Computed values

binary-encounter-Bethe (BEB) theory on G0W0 levels//ωB97X-D3(BJ) gives gaseous TaH2Cl3 (name: trichlorodihydridotantalum) (remark: not checked against measurements) a total electron-impact ionization cross section at the peak of 15.5 Å² and an incident electron energy at maximum ionization cross section of 68 eV.
binary-encounter-Bethe (BEB) theory on G0W0 levels//ωB97X-D3(BJ) gives gaseous NbOF (name: fluorooxoniobium) (remark: not checked against measurements) a total electron-impact ionization cross section at the peak of 8.07 Å² and an incident electron energy at maximum ionization cross section of 86 eV.
binary-encounter-Bethe (BEB) theory on Hartree-Fock orbitals with an ωB97M-V threshold gives gaseous Se(NH2)2 (name: diamidoselenium) (remark: this method missed its lab check) a total electron-impact ionization cross section at the peak of 9.12 Å².
binary-encounter-Bethe (BEB) theory on G0W0 levels//ωB97X-D3(BJ) gives gaseous In(SiH3) (name: (silyl)indium) (remark: this method missed its lab check) a total electron-impact ionization cross section at the peak of 10.3 Å².